## LaAgAl (P-62m)
r²SCAN results
width of the hyperbolic region: 0.00 eV
mean imaginary part of the interband dielectric function from 800 to 2500 nm: 39

## orthorhombic CaPd (Pnma, No. 62)
r²SCAN results
width of the hyperbolic region: 0.00 eV
mean imaginary part of the interband dielectric function from 800 to 2500 nm: 38

## tetragonal Hf2Ni9Ge (P4/mmm, No. 123)
r²SCAN results
width of the hyperbolic region: 0.00 eV
mean imaginary part of the interband dielectric function from 800 to 2500 nm: 38

## hexagonal Mg2Ni3Sn (P6_3/mmc, No. 194)
r²SCAN results
width of the hyperbolic region: 0.00 eV
mean imaginary part of the interband dielectric function from 800 to 2500 nm: 52